Calculated properties

GeSi$_5$C$_6$ [P3m1] / PET-MAD-S 1.6 (machine-learned potential) / formation energy from the elements: -0.2 eV atom⁻¹
Zn$_5$SSe$_4$ [R3m] / r2SCAN / hole conductivity effective mass (directional harmonic mean): 0.319 m_e
GeSnSSe [R3m], external pressure of 2 GPa / PBEsol / a-axis length: 3.945 angstrom / unit-cell parameter c: 19.58 angstrom / mass density: 5.709 g/cc / average distance from each atom to its closest neighbor: 2.729 angstrom / min. Sn–1NN distance: 2.756 angstrom / largest Sn–ligand distance in the first coordination shell: 2.996 angstrom
rutile HfO2 [P42/mnm], -2% biaxial strain in the (001) plane / PBE / a-axis length: 4.762 angstrom / unit-cell parameter c: 3.267 angstrom / mass density: 9.434 g/cc / average distance from each atom to its closest neighbor: 2.062 angstrom / min. O–1NN distance: 2.062 angstrom / largest O–ligand distance in the first coordination shell: 2.092 angstrom; vs observed: unstrained HfO2 (tetragonal, P42/nmc): density = 10010 kg/m³
silver pyrovanadate [P$\bar{3}$m1] / PBE+U / a-axis length: 5.851 angstrom / unit-cell parameter c: 7.687 angstrom
Cu2MgSnS4 [I-4], +1% biaxial strain in the (001) plane / PBE / a-axis length: 5.564 angstrom / unit-cell parameter c: 11.01 angstrom / mass density: 3.881 g/cc / average distance from each atom to its closest neighbor: 2.365 angstrom / min. Mg–1NN distance: 2.467 angstrom / largest Mg–ligand distance in the first coordination shell: 2.467 angstrom
SnGe [P6$_3$mc] / PBEsol / mass density: 5.585 g/cc / average distance from each atom to its closest neighbor: 2.640 angstrom / a-axis length: 4.306 angstrom / unit-cell parameter c: 7.084 angstrom / shortest interatomic distance involving Sn: 2.640 angstrom
GeSc$_2$Se$_2$Te$_2$ [Imm2] / PET-OMAD-S (machine-learned potential) / cell volume per atom: 25 Å3/atom